{"compound": "near-interfacial V_O defect with one F atom added, a-Al₂O₃ on a-InGaZnO₄", "system": "a-InGaZnO₄ side of interface 1, d = 6.4 Å", "method": "DFT-r2SCAN", "remark": "one site in one model; the defect moves or rebonds away from this site; a lower structure may be missing; not checked against measurements", "passivation reaction energy referenced to F₂ molecules, with the Fermi level at mid-gap of amorphous InGaZnO₄ (negative = exothermic) [eV]": -2.54, "E_reaction (passivation by HF, −1/2 H₂) at EF = E_midgap of a-InGaZnO₄, negative for exothermic [eV]": 0.27}
{"compound": "near-interfacial V_O defect with one F atom added, a-HfO₂ on a-In₂O₃", "system": "a-In₂O₃ side of interface 1, d = 2.4 Å", "method": "HISS", "remark": "one site in one model; a lower structure may be missing; not checked against measurements", "passivation reaction energy referenced to F₂ molecules, with the Fermi level at mid-gap of amorphous In₂O₃ (negative = exothermic) [eV]": -2.83, "E_reaction (passivation by HF, −1/2 H₂) at EF = E_midgap of a-In₂O₃, negative for exothermic [eV]": 0.21}
{"compound": "an O vacancy with added F near the interface of amorphous SiO2 on amorphous InGaZnO4 (model 2)", "system": "5.7 Å into the amorphous SiO2 from interface 1", "method": "DFT-r2SCAN", "remark": "one site in one model; not checked against measurements", "passivation reaction energy referenced to F₂ molecules, with the Fermi level at mid-gap of amorphous InGaZnO₄ (negative = exothermic) [eV]": -5.07, "E_reaction (passivation by HF, −1/2 H₂) at EF = E_midgap of a-InGaZnO₄, negative for exothermic [eV]": -2.25}
{"compound": "F-terminated Ge dangling bond (Ge2O≡Ge-F) near the Al₂O₃/Ge(001) interface", "system": "interface 2 (lower Ge(001) face in contact with Al₂O₃), 0.2 Å into the Ge", "method": "DFT-r2SCAN", "remark": "one site in one model; the site was built around H, so may be tight; a lower structure may be missing; not checked against measurements", "passivation energy relative to F₂ molecules (negative if exothermic) with the Fermi level at Ge midgap [eV]": -3.27, "energy of passivation by HF with elimination of 1/2 H₂ (EF midway between the Ge VBM and CBM, negative if exothermic) [eV]": -0.46}
{"compound": "O-deficient site (V_O) with 2 F added, close to the a-Al₂O₃/a-InGaZn₄O₇ interface", "system": "a-Al₂O₃ side of interface 1, d = 0.2 Å", "method": "DFT-r2SCAN", "remark": "one site in one model; a nearby site is lower; a lower state of another sort isn't counted; a lower structure may be missing; not checked against measurements", "passivation reaction energy referenced to F₂ molecules, with the Fermi level at mid-gap of amorphous InGaZn₄O₇ (negative = exothermic) [eV]": -6.28, "reaction energy of defect + 2 HF → passivated defect + H₂ (negative if exothermic), Fermi level at mid-gap of amorphous InGaZn₄O₇ [eV]": -0.65}